DSH gives GaAl₃P₂Sb₂ [No. 115] a calculated energy gap of 1.55 eV.
sX-LDA gives the sodium tantalum selenide Na₃TaSe₄ [No. 121] (at p = 3 GPa) a calculated energy gap of 2.60 eV.
r²SCAN0 gives Rb₂SiP₂ [No. 72] (constrained to the K₂SiP₂ lattice) a calculated energy gap of 2.91 eV.
HSEsol gives Ta₂Ni intermetallic [No. 69] a calculated energy gap of 0.00 eV. In experiments on Ta2Ni (C16, I4/mcm), the band gap is 0 eV (a metal, no gap).
HSE06 gives Yb2BiTe [R-3m] a calculated energy gap of 0.00 eV.
HSE06 gives VPtS₃Te [No. 156] a calculated energy gap of 0.00 eV.
B1WC gives SnSi3 [P3m1] (-0.75% biaxial strain in the (0001) plane) a calculated energy gap of 0.60 eV.
r2SCAN predicts that TaZr₂CN₂ [No. 107] has a calculated energy gap of 0.00 eV.
PBEsol+SOC gives RbHS [P21/m] a calculated energy gap of 2.98 eV.
HISS+SOC gives Sc3PdGa5 [P-62m] a calculated energy gap of 0.00 eV.
HSE06 predicts that the cesium rhodium fluoride Cs₂RhF₅ [No. 123] has a calculated energy gap of 2.60 eV.
HSE06 gives Ti₃MoSi₂Ge₂ [No. 25] a calculated energy gap of 0.00 eV.
revM06 predicts that Ga₃AlSbAs₃ [No. 25] has a calculated energy gap of 2.42 eV.
r²SCAN0 gives LiGaSTe [No. 9] a calculated energy gap of 3.99 eV.
r2SCAN predicts that SnPb2SSe2 [P-3m1] has a calculated energy gap of 0.29 eV.
HSE06 gives ordered In₀.₈Al₀.₂As [No. 119] (constrained to the In₄AlP₅ lattice) a calculated energy gap of 1.40 eV.
PBEsol predicts that the magnesium tantalum oxide Mg₃Ta₂O₈ [No. 166] has a calculated energy gap of 4.29 eV.
HSE06 gives the hafnium tin oxide HfSnO₄ [No. 65] (-1.5% biaxial strain parallel to (100)) a calculated energy gap of 4.28 eV.
DD-r²SCANH predicts that the lithium strontium sulfide Li₂SrS₂ [No. 164] has a calculated energy gap of 5.04 eV.
r2SCAN predicts that zincblende MgSe (+2.25% biaxial strain parallel to (111)) has a calculated energy gap of 3.04 eV. Measurements on unstrained MgSe (zinc blende, F-43m) find a band gap of 4.05 eV (300 K).
HSE06 gives BaSr2Mg [P4/mmm] a calculated energy gap of 0.00 eV.
rVV10 gives MgVI₃Br [No. 12] a calculated energy gap of 1.15 eV.
HSE06 gives GeSb₂Te₄ [No. 160] (-2% biaxial strain parallel to (0001)) a calculated energy gap of 0.26 eV.
PBEsol+D3(BJ) predicts that Ga₂AlNP₂ [No. 119] (uniaxial [001] strain of +1.5%) has a calculated energy gap of 0.52 eV.